Simulation summary

According to EAM (force field), NiPt2Pd2Fe3 (I4mm) (superlattice, 1/1 stacking) has a bulk modulus of 184 GPa.
At the MACE-MPA-0 (machine-learned potential) level, hafnium(IV) telluride (HfTe2) (P63mc) shows a cell volume per atom of 33.9 Å³ per atom.
According to DFT-r2SCAN, Ba3SrCa4Sn2Si2 (P1) (2 + 2 superlattice) has a ΔH_f of -0.67 eV per atom.
According to mBEEF, AlPtCoMn (F-43m) (remark: doubtful: it includes the strain energy of another functional's geometry) has a ΔH_f of -0.83 eV per atom.
According to r2SCAN+D3(BJ)-ATM, SnInAu2 (P-3m1) (superlattice, 2/2 stacking) has a near-Fermi-level density of states (DOS, window half-width ≈ 0.4 eV) of 0.320 states/eV per atom.
According to DFT-PBEsol, Ir3Si2 (P-3m1) has a near-Fermi-level density of states (DOS, window half-width ≈ 0.4 eV) of 0.218 states/eV per atom.
According to DFT-r2SCAN, Al2MoCrV2Nb2 (Pm) (superlattice, 1/1 stacking) (remark: doubtful) has a mean separation ⟨d⟩ between molybdenum and its 14 closest neighbors of 2.880 Å and a mean separation ⟨d⟩ between chromium and its 14 closest neighbors of 2.884 Å.
At the DFT-r2SCAN level, ZnNi2IrSc4 (R-3m) shows a ΔH_f of -0.65 eV per atom.
According to PET-OMat-S (machine-learned potential), Co2PdMoGe2 (P4mm) has a bulk modulus of 173 GPa.
According to DFT-r2SCAN, CuHg2GaSe4 (I-42m) has an a-axis length of 5.833 Å, a unit-cell parameter c of 12.00 Å, a density of 6.916 g/cm^3, a mean nearest-neighbor separation of 2.493 Å and a mean separation ⟨d⟩ between selenium and its 4 closest neighbors of 2.555 Å.
At the DFT-PBEsol level, Ag3Mg3Pt2 (R-3m) (superlattice, 2/2 stacking) shows a ΔH_f of -0.31 eV per atom.
According to SOGGA11, NbMo2Co3 (P-6m2) (remark: doubtful: it includes the strain energy of another functional's geometry) has a ΔH_f of 0.15 eV per atom.
According to DFT-r2SCAN, TiNbCu4Al2 (P4/mmm) (1 + 1 superlattice) has a cell volume per atom of 13.7 Å³ per atom.
At the LAK level, FeNb2 (I4/mcm) shows a near-Fermi-level density of states (DOS, window half-width ≈ 0.4 eV) of 1.051 states/eV per atom.
According to DFT-PBEsol, Al2Os (Pnma) has a near-Fermi-level density of states (DOS, window half-width ≈ 0.4 eV) of 0.365 states/eV per atom.
According to DFT (LDA), Mn2HfP2 (I4/mmm) (remark: doubtful: it includes the strain energy of another functional's geometry) has a ΔH_f of -0.92 eV per atom.